Simulation summary

When the gas-phase protolysis TaH3Cp2 + CH3C(O)OH → TaH3(CH3C(O)O)Cp + CpH is calculated with ωB97M-V//ωB97X-D3(BJ) (remark: this method missed its lab check on activation energies; part of the path wasn't followed, so the barrier may be higher), the activation enthalpy ΔH‡ at 298 K for the singlet pathway from isolated reactants is 156.4 kJ mol⁻¹.